Ag4SrP2 (R-3m, No. 166) | DFT-HSE06 | computed band gap: 0.00 eV
Ag2CuAl3 (Cmmm) | DFT-r2SCAN | computed band gap: 0.00 eV